Computed values

Crystal & Space group & Case & Method & Computed lowest direct band-gap energy E$_{dir}$ [eV] \\
\hline
Ge$_{2}$Ga$_{2}$O$_{5}$ & P-3m1 & - & HSE06 & 1.702 \\
Sc$_{2}$InYN$_{4}$ & Cmmm & - & PBE0 & 2.552 \\
ordered Sn$_{0.5}$Ge$_{1.5}$SiN$_{4}$ & Pm & strained +4.5% in shear between [001] and [010] & r²SCAN & 2.551 \\
In3Ga2N5 & R3m & - & HSE06 & 0.896 \\